First-principles data

DFT (r2SCAN) gives PaRuAsH in P4/nmm a formation enthalpy of -0.74 eV per atom.
DFT (r2SCAN) predicts that YAu₅ in #8 has a Fermi-level density of states of 0.50 per eV per atom.
DFT (r2SCAN) gives Au₄SnSb₃ in #221 an Au 5d orbital occupancy per atom of 9.6, an Au 5d-band center vs. E_F (occupied states) of -4.88 eV, a Sn 5s orbital occupancy per atom of 1.8, a Sn 5s-band center vs. E_F (occupied states) of -7.08 eV, a Sn 5p orbital occupancy per atom of 2.5 and a Sn 5p-band center vs. E_F (occupied states) of -3.54 eV.
DFT (r2SCAN) predicts that Co4Ir in Imma has a Co 3d orbital occupancy per atom of 7.7, a Co 3d-band center vs. E_F (occupied states) of -2.85 eV, an Ir 5d orbital occupancy per atom of 8.1 and an Ir 5d-band center vs. E_F (occupied states) of -3.32 eV.